Simulation summary

The reaction N-H* + N-HfCl3* → (N)2HfCl2* + HCl (later ligand exchange; following N-H* + HfCl4 → N-HfCl3* + HCl; the grafted Hf is bonded to one N and three NH2 of the surface) on β-Si3N4(0001) with 6.0 NH2 and 6.0 NH per nm² (1.50 nm² cell) was studied in r2SCAN+rVV10 (remark: not checked against measurements), where its reaction energy (to the separated products) equals 1.55 eV, its reaction energy (to the adsorbed products, before desorption) equals 1.13 eV and its desorption energy of the gaseous product equals 0.42 eV. Within optB88-vdW//rev-vdW-DF2, the reaction RuO(Cp)* → RuO* + (Cp)* on Ru(10-15) (remark: this method puts whole depositions too far uphill) is found to have a reaction energy (each species adsorbed separately) of -0.38 eV.